Computed values

Calculations on BH2N(C(CH3)(NCH3))(CH3) on a (111)-oriented Cu surface with optB88-vdW//rev-vdW-DF2 (remark: the same calculation in rev-vdW-DF2 missed its lab check on binding energies) yield a ΔG of adsorption at 200 °C and a pressure of 10 Pa, harmonic adsorbate model of 0.27 eV, a ΔG of adsorption at 300 °C and a pressure of 10 Pa, harmonic adsorbate model of 0.58 eV and a ΔG of adsorption at 400 °C and a pressure of 10 Pa, harmonic adsorbate model of 0.88 eV.